crystal & symmetry & case & theory & remark & Ga–O nearest-neighbour bond length for charge 0 [Å] & gallium displacement from the lattice site in the 0 charge state [Å] & Ga–O nearest-neighbour bond length for charge -1 [Å] & gallium displacement from the lattice site in the -1 charge state [Å] & Ga–O nearest-neighbour bond length for charge -3 [Å] & gallium displacement from the lattice site in the -3 charge state [Å] \\
\hline
alpha-quartz silica & P3221, no. 154 & Ga_Si defect & DD-RSH-CAM & this charge state isn't settled & 1.74 & 0.31 & 1.78 & 0.10 & 1.85 & 0.29 \\